BLYP gives Cu4SiGe (Imma) an electronic density of states near the Fermi level (within about 0.4 eV) of 0.329 states/eV per atom.
HSE06 predicts that a (001)-oriented surface of monoclinic Ca2FeN2 (C2/m) (22.5 Å film) (remark: not the ground state; doubtful: it includes the strain energy of another functional's geometry) has a surface energy σ of 1.30 J/m².
AM05 predicts that a Zr_Mg center in AlB2-type MgB2 (1 in 24) (remark: doubtful: it includes the strain energy of another functional's geometry) has a substitution energy E_sub of -2.50 eV.
r2SCAN predicts that a (100)-oriented surface of orthorhombic Ga2O3 (Pbcn) (7.4 Å film) has a VBM depth below vacuum of 6.77 eV.
r2SCAN-L predicts that a thin film exposing the (10-10) face of Sr2Pt3Zn6 (about 13 Å thick (on the ordered crystal's own axes)) has an electronic density of states near the Fermi level (within about 0.2 eV) of 0.412 states/eV per atom.
PBEsol predicts that monoclinic AuNi3Sn3 (Cm) has a bulk modulus of 121 GPa.
mBEEF predicts that a neutral Vac_Hg center in tetragonal Tl2HgSiTe4 (I-42m) (32-atom cell) (remark: doubtful: the moment doesn't fit the electron count, so bands are partly filled on this k-mesh) has a net magnetic moment of the simulation cell (spin only) of 1.21 μB and a largest on-site spin moment of 0.143 μB.
MEAM (force field) predicts that tetragonal Pt5Ni4 (I4/mmm) has a C44 of 98.82 GPa, a polycrystalline Poisson's ratio ν (Hill average) of 0.363, a longitudinal sound speed in the polycrystalline material of 4.465 km s⁻¹, a polycrystalline shear wave velocity of 2.069 km s⁻¹ and a θ_D from the mean sound velocity of 292.9 K.
PBEsol gives Nb2WMo (Fm-3m) a volume of 16.4 Å3/atom.
HISS gives a (110)-oriented surface of tetragonal Co3Ni2Si5 (P4/mmm) (5.9 Å film) a WF of 5.17 eV.
HISS gives an Al_In center in rhombohedral InFeB2O6 (R-3) (1 in 4) (remark: not the ground state) a calculated width of the largest electronic gap close to E_F of 4.483 eV, a calculated energy separation between the highest filled and lowest empty states of 4.483 eV, a net magnetic moment of the simulation cell (spin only) of 20 μB and a largest on-site spin moment of 4.327 μB.
optB88-vdW gives the (110) surface of RhAuGa3 (C2/m) (8.7 Å film) a WF of 4.76 eV.
PET-OMat-S (machine-learned potential) gives a (110)-oriented surface of tetragonal Nb5W3 (P4/mmm) (6.8 Å film) a surface energy σ of 2.50 J/m².
MS0 gives a Sb_Sn center in cubic TaFe2Sn (Fm-3m) (1 in 8) (remark: not the ground state; doubtful: it includes the strain energy of another functional's geometry) a substitution energy E_sub of -0.12 eV.
mBEEF gives a S_O center (site 2 of 2) in 6H-BaFeO3 (1 in 18) an electronic density of states near the Fermi level (within about 0.4 eV) of 0.205 states/eV per atom, a spin polarization near the Fermi level of -97.53 %, a net magnetic moment of the simulation cell (spin only) of 20 μB and a largest on-site spin moment of 3.894 μB.
r2SCAN predicts that a (11-20)-oriented surface of trigonal SrAg2SeTe (P3m1) (6.8 Å film) has a surface energy σ of 0.44 J/m².
HSE06 predicts that a (10-10)-oriented surface of rhombohedral Ti2Ni3Cu3 (R32) (7.8 Å film) has a calculated energy gap of 0.00 eV.
PBEsol gives a neutral Vac_Ti center in cubic Ti3Cu2O (P4_132) (24-atom cell, from the pure elements) a formation energy of 1.94 eV.
HSE06 predicts that a (010)-oriented surface of monoclinic InGaAl3As5 (Cm) (8.1 Å film) has a conduction band minimum below the vacuum level of 3.88 eV.
r2SCAN+D3(BJ) predicts that a Ge_Te center (next to 1 Ti and 2 Zr) in monoclinic ZrTiTe4 (P2/m) (1 in 16) has a substitution energy E_sub of 2.40 eV.
HSE06 predicts that a Cl_S center in monoclinic SrS2 (C2/c) (1 in 16) has a calculated energy separation between the highest filled and lowest empty states of 0.000 eV.
rev-vdW-DF2 predicts that monoclinic Y2STeSe (Cm) has a volume of 29.1 Å3/atom.
r2SCAN predicts that tetragonal CsCu4S3 (P4/mmm) has an electronic density of states near the Fermi level (within about 0.4 eV) of 0.512 states/eV per atom.
r2SCAN gives rhombohedral CoPd2PtSe6 (R-3) a formation energy per atom of -0.26 eV/atom.